Calculated properties

HSE06 run on tetragonal OsCoSbO6 (space group P42nm) finished: Heyd–Scuseria–Ernzerhof (HSE06) energy gap Eg = 0.70 eV
HSE06 run on triclinic NiCsO2 (space group P-1) finished: Heyd–Scuseria–Ernzerhof (HSE06) energy gap Eg = 3.01 eV